DFT results

When Ta(SH)4(g) dissociating to Ta(SH)3(g) and SH(g) is calculated with PBE0-D3(BJ)//ωB97X-D3(BJ) (remark: not checked against measurements; a ground state's spin is unsure), the dissociation energy at 0 K is 3.85 eV.

We ran r²SCAN-D4//ωB97X-D3(BJ) on the gas-phase dissociation GeH2(OH2) → GeH2 + H2O (remark: not checked against measurements) and found that its dissociation energy at 0 K is 0.58 eV.

We ran ωB97M-V//ωB97X-D3(BJ) on the gas-phase dissociation TaF4(NHMe) → TaF3(NHMe) + F (remark: not checked against measurements) and found that its dissociation energy at 0 K is 6.26 eV.

When the gas-phase dissociation TaF4(SMe) → TaF4 + SMe is calculated with B2GP-PLYP-D3(BJ)//ωB97X-D3(BJ) (remark: not checked against measurements), the dissociation energy at 0 K is 3.36 eV.

We ran CCSD(T)//ωB97X-D3(BJ) on WFCl → WCl + F (gas phase) (remark: not checked against measurements; includes a large, rough spin-orbit shift; a ground state's spin is unsure) and found that its dissociation energy at 0 K is 6.02 eV.

We ran CCSD(T)//ωB97X-D3(BJ) on TaO(OH)3 → Ta(OH)3 + O (gas phase) (remark: not checked against measurements) and found that its dissociation energy at 0 K is 8.04 eV.

When Sn(NH2)4(g) dissociating to Sn(NH2)3(g) and NH2(g) is calculated with CCSD(T)//ωB97X-D3(BJ) (remark: not checked against measurements), the dissociation energy at 0 K is 3.21 eV.

When the gas-phase dissociation ZrCl3(OMe) → ZrCl2(OMe) + Cl is calculated with r²SCAN-D4//ωB97X-D3(BJ) (remark: not checked against measurements), the dissociation energy at 0 K is 5.03 eV.

When MoSCl2 → MoSCl + Cl (gas phase) is calculated with ωB97M-V//ωB97X-D3(BJ) (remark: not checked against measurements), the dissociation energy at 0 K is 4.10 eV.

When the gas-phase dissociation HfCl2(NEt2) → HfCl2 + NEt2 is calculated with r²SCAN-D4//ωB97X-D3(BJ) (remark: not checked against measurements), the dissociation energy at 0 K is 4.12 eV.

We ran PBE0-D3(BJ)//ωB97X-D3(BJ) on the Ir–Br bond in gas-phase IrBr (remark: not checked against measurements; includes a large, rough spin-orbit shift) and found that its dissociation energy at 0 K is 3.03 eV.

We ran B2GP-PLYP-D3(BJ)//ωB97X-D3(BJ) on the gas-phase dissociation Ru(C6H6)(chd) → Ru(C6H6) + chd (chd: 1,3-cyclohexadiene) (remark: not checked against measurements) and found that its dissociation energy at 0 K is 4.02 eV.